compound  system  functional  remark  result
TiO₂ in the rutile structure with Si occupying 1 of the Ti sites in 8 formula units  film of Cm symmetry, (110) orientation, epitaxially clamped to IrO₂, axes of the rutile aristotype, a ≤ b convention  DFT (PBEsol)  not checked against measurements; for one orientation of the dopants; undoped rutile TiO2 comes out much too soft; includes local shifts around the defects  average Ti polar off-centering along a 0.026 Å; average Ti polar off-centering along b 0.026 Å; polar displacement parallel to c averaged over titanium sites 0.235 Å
perovskite CaTiO3 with 1 Mg for Ti and 2 La for Ca in 8 formula units  lowest arrangement found, stress-free, space group P1, pseudocubic axes a ≤ b ≤ c  DFT-LDA  not checked against measurements; the perovskite cell's tilts and polarity may come from its cation order; functionals disagree on how polar it is; includes local shifts around the defects  average Ti polar off-centering along a 0.002 Å; average Ti polar off-centering along b 0.024 Å; polar displacement parallel to c averaged over titanium sites 0.002 Å
TiO₂:Al,Ta (rutile, 1 Al_Ti + 1 Ta_Ti in 8 f.u.)  most stable of the configurations tested, unstressed, monoclinic Cm, axes as in ideal rutile with a ≤ b  DFT (PBEsol)  not checked against measurements; undoped rutile TiO2 comes out much too soft; includes local shifts around the defects  average Ti polar off-centering along a 0.024 Å; average Ti polar off-centering along b 0.024 Å; polar displacement parallel to c averaged over titanium sites 0.036 Å
anatase TiO₂ co-doped with 1 Al and 1 Sb on Ti sites per 16 formula units  lowest-energy configuration found, zero stress, space group Pmm2, ideal anatase axes a ≤ b  DFT (PBEsol)  not checked against measurements; includes local shifts around the defects  average Ti polar off-centering along a 0.000 Å; average Ti polar off-centering along b 0.000 Å; polar displacement parallel to c averaged over titanium sites 0.007 Å; ionic contribution to the polarization based on formal charges 0.6 μC/cm²